Calculated properties

indium(III) arsenide, substitutional Se impurity at the As site, +1 charge state, 1 × 10²⁰ defects per cm³, excluding phonon scattering by free carriers by HSE06 (partly with r2SCAN force constants) + T-matrix and Boltzmann transport (remark: the same calculation in r2SCAN missed its lab check on dopants that give free carriers) => mean rate of pure mass-difference scattering of phonons by defects at 0.5 THz 6.9e-05 ns⁻¹, mean rate of pure mass-difference scattering of phonons by defects at 1 THz 0.0017 ns⁻¹, mean rate of pure mass-difference scattering of phonons by defects at 1.5 THz 0.024 ns⁻¹, mean rate of pure mass-difference scattering of phonons by defects at 2 THz 0.028 ns⁻¹
SiO₂ (amorphous, dried, strained and exposed Si, free OH: 1.4/nm²), C atom (in C5H7O2; bonded to 3 H and C; C-C 1.48 Å) of reacted acetylacetone (enol) (split into C5H7O2 (on Si) and H (on O)), surface coverage 0.69 nm⁻² by HSE06 ΔSCF on r2SCAN+rVV10 geometries (remark: its lab check passed, but had no case like this; one small patch, and a learned potential made the glass; the surface is metastable, as it has a lower form; other products may be lower) => C 1s BE (vs. E_vac of the adsorbate-free surface, one-point calibration to experiment) 291.86 eV
dissociation of adsorbed Co(CH₂CHCH₂) into Co(CH₂CHCH)* and H* on Si-terminated CoSi₂(111) by rev-vdW-DF2 (remark: this method puts whole depositions too far uphill) => reaction energy with each species adsorbed separately 0.45 eV
gas-phase dissociation ZnMe(CF3) → ZnMe + CF3 by ωB97M-V//ωB97X-D3(BJ) (remark: not checked against measurements) => dissociation energy at 0 K 3.29 eV
the gas-phase reaction ZrCl3(OEt) → ZrCl2(OEt) + Cl by a collision-limit estimate on ωB97M-V//PBE0-D3(BJ) (remark: not checked against measurements) => log10 of an upper bound on the high-pressure rate constant in s⁻¹ at 200 °C -35.9, log10 of an upper bound on the high-pressure rate constant in s⁻¹ at 300 °C -26.6, log10 of an upper bound on the high-pressure rate constant in s⁻¹ at 400 °C -20.0
polar o-HfO₂ with 6.25% of the cations replaced by Ti, cell relaxed to zero stress, single Hf₃₀Ti₂O₆₄ SQS, all units switched together through Pbcm, oxygen penetrating the cation planes by r2SCAN+rVV10 => volume per cation at the transition state 32.05 Å³, theoretical bandgap energy (at the transition state) 3.54 eV
gaseous TiF(OH)2⁻, singlet, anion of: fluorodihydroxotitanium by ωB97X-D3(BJ) => Ti–F interatomic distance 1.853 angstrom, center–ligand internuclear distance R(Ti–O) 1.898 angstrom, F–Ti–O interatomic angle 120 deg, O–Ti–O interatomic angle 119 deg
the reaction Rh(CH2CHCHCH2)(Cp)* + O* → Rh(cyclo[CCHCHCHCH])(CH2CHCHCH2)* + OH* on Rh(111) by RPBE//rev-vdW-DF2 => activation barrier from reactants adsorbed at infinite separation 1.40 eV
monoclinic ZrO2 (space group P21/c), Cl on O's site, charge +2, spin 1/2, on the O site with 3 Zr at a mean 2.09 Å, about C1 symmetry, nucleus: O with 3 Zr at 2.06 to 2.15 Å, 2.66 Å from the atom with the most spin by HSE06 hybrid DFT (remark: this charge is never the stable one) => smallest-magnitude principal value of the ¹⁷O hyperfine tensor 0.89 MHz, principal component of A(¹⁷O) with the second-largest magnitude 1.07 MHz, ¹⁷O principal hyperfine coupling constant (largest in magnitude) -15.3 MHz, core contribution to the ¹⁷O Fermi contact term 4.42 MHz
free pair of neutral carbon and strontium atoms, best candidate found for the electronic ground state by scalar-relativistic r2SCAN => highest occupied one-electron energy level at an internuclear separation of 0.4 Å -3.63 eV, highest occupied one-electron energy level at an internuclear separation of 0.45 Å -3.44 eV, highest occupied one-electron energy level at an internuclear separation of 0.5 Å -3.57 eV, highest occupied one-electron energy level at an internuclear separation of 0.6 Å -4.49 eV, highest occupied one-electron energy level at an internuclear separation of 0.7 Å -5.51 eV, highest occupied one-electron energy level at an internuclear separation of 0.8 Å -5.23 eV
anatase TiO2 with 2 Mg for Ti and 2 O vacancies in 8 formula units, lowest arrangement found, stress-free, space group P21, the ideal anatase cell's axes a ≤ b by DFT (PBEsol) (remark: not checked against measurements; the anatase cell is probably only metastable; the anatase cell is partly reconstructed) => cell parameter a 3.448 angstrom, b-axis length 3.827 angstrom, unit cell parameter c 10.169 angstrom, formula unit volume Vfu 33.53 Å³, maximum angular distortion of the unit cell from 90° 2.2 deg
monoclinic P21/c ZrO₂ with 3.12% cation-site Mg doping and 1.56% of O sites vacant for charge compensation, on a (111) polar-phase template at +2% epitaxial strain, in its own energetically favored orientation, one Zr₃₁MgO₆₃ quasirandom configuration by HSE06 on r2SCAN+rVV10 geometries (remark: not checked against measurements) => theoretical bandgap energy (counting any defect levels) 5.17 eV
Pt₂Al₃ (space group P3̄m1, #164), cell and coordinates from the r²SCAN meta-GGA by HSE06 + Boltzmann transport with a constant relaxation time (remark: the same calculation in r2SCAN missed its lab check on Hall coefficients for a constant mean free path) => ordinary low-field Hall coefficient RH for B ∥ a at 295 K (negative for electrons) 4.42 ×10⁻¹⁰ m³/C, low-field ordinary Hall coefficient RH at 295 K for B ∥ c 4.80 ×10⁻¹⁰ m³/C, orientation-averaged normal Hall coefficient at 295 K (low field, negative for n-type conduction) 4.54 ×10⁻¹⁰ m³/C
initially clean α-Al₂O₃(0001) after 1:2 replacement of oxygen by fluorine (5.1 O nm⁻² replaced), removal of one surface atom as AlF3(g), surface area of 1.37 nm² per cell by RPBE//r2SCAN+rVV10 (remark: not checked against measurements; an upper bound) => E_rem, lowest value among the sites found, any ligands sourced from the surface 2.31 eV
tungsten disilicide (space group I4/mmm, #139), C11b crystal, stretched in the [001] direction, cell otherwise free to relax by RPBE (remark: past the first instability in r2SCAN) => true stress σ at a tensile strain of 10% 29.7 GPa, true stress σ at a tensile strain of 12.5% 32.3 GPa, true stress σ at a tensile strain of 15% 33.5 GPa, true stress σ at a tensile strain of 17.5% 34.1 GPa, true stress σ at a tensile strain of 20% 33.4 GPa, true stress σ at a tensile strain of 22.5% 32.4 GPa
near-interfacial V_O in an amorphous HfO₂/InGaZnO₄ bilayer, both layers amorphous, at a depth of 5.2 Å in amorphous InGaZnO₄ from interface 2, with 1 Ga and 2 In nearest neighbors by HSE06 hybrid DFT (remark: one site in one model; a metastable level; the glass itself may hold the carrier; includes a wider rearrangement of the stack; not converged with the cell's size; this method missed its lab check; includes rebonding) => charge transition level above the a-InGaZnO₄ VBM for +1 → 0, at the fixed geometry of the initial charge state 3.22 eV, relaxation energy after the vertical transition from charge +1 to 0 1.33 eV, charge transition level above the a-InGaZnO₄ VBM for 0 → +1, at the fixed geometry of the initial charge state 0.56 eV, relaxation energy after the vertical transition from charge 0 to +1 1.33 eV, configuration coordinate displacement ΔQ for the +1/0 transition 18.2 amu^½ Å